Simulation summary

When a cobalt interstitial defect (Co(i)) in alpha-aluminum(III) oxide (charge +3, atom: Co with 6 O at 1.88 Å and 2 Al at 2.26 Å, part of the defect) is calculated with HSE06 ΔSCF on r2SCAN geometries (remark: such values missed their lab check, which had only other elements), the Co 2p binding energy minus that of cobalt substituting for aluminum in charge state 0 is 1.70 eV.